Simulation summary

## BaMg2P2 (P-3m1), at 300 K
r²SCAN+rVV10 results
median free path (heat carriers): 54 nm
median speed (heat carriers): 3.1 km/s
median lifetime (heat carriers): 18 ps

## molybdenum(IV) selenide (P-6m2, no. 187)
r²SCAN results
remark: signs depend on the cell's orientation
second-harmonic coefficient (d22): 4.46 pm/V